First-principles data

Calculations on MnCuS₂ (space group Cm, #8) with DFT (r2SCAN) yield a bulk elastic modulus of 84 GPa.
Calculations on PdZn₂K₂O₄ (space group P4₂/m, #84) with DFT (r2SCAN) yield a bulk elastic modulus of 49 GPa.